We ran HISS on H_i near the SiO2/Al0.25Ga0.75N interface, both polar faces of Al0.25Ga0.75N (4.8 Å into the Al0.25Ga0.75N from interface 2, the N face, (000-1), of Al0.25Ga0.75N against SiO2, bonded to 1 N at charge +1, bonded to 2 Al + 1 Ga at charge -1) (remark: one site in one model; the same calculation in HSE06 missed its lab check) and found that its transition level above valence band of Al0.25Ga0.75N (+1/-1) is 3.40 eV.
We ran HSE06 hybrid DFT on oxygen vacancy near the Al2O3/Al0.25Ga0.75N(0001) interface (0.8 Å into amorphous Al2O3 from interface 1, Ga face (0001) of Al0.25Ga0.75N against Al2O3, site bonded to 2 Al + 1 Ga) (remark: one site in one model; a nearby site is lower; a lower state of another sort isn't counted; a lower structure may be missing; this method missed its lab check) and found that its transition level above valence band of Al0.25Ga0.75N (+2/0) is 2.37 eV, its transition level below conduction band of Al0.25Ga0.75N (+2/0) is 1.35 eV, its transition level above valence band of amorphous Al2O3 (+2/0) is 2.66 eV and its transition level below conduction band of amorphous Al2O3 (+2/0) is 2.78 eV.
When an Al dangling bond bonded to three N, close to the interface of Si3N4 on polar Al0.25Ga0.75N faces (within Al0.25Ga0.75N at 0.7 Å from interface 1, formed by Si3N4 and the metal-polar (0001) surface of Al0.25Ga0.75N) is calculated with HISS (remark: one site in one model; one charge is only metastable; the same calculation in HSE06 failed its lab check on Si and SiC), the transition level above valence band of Al0.25Ga0.75N (0/-1) is 4.69 eV.
When an N vacancy near the interface of pseudomorphic Al0.25Ga0.75N on GaN(0001) (3.6 Å into the GaN from interface 2, the N face, (000-1), of GaN against Al0.25Ga0.75N, at a site bonded to 4 Ga) is calculated with HSE06 hybrid DFT (remark: one site in one model; a metastable level; this method missed its lab check), the transition level above valence band of Al0.25Ga0.75N (+2/+1) is 0.60 eV and the transition level below conduction band of Al0.25Ga0.75N (+2/+1) is 3.12 eV.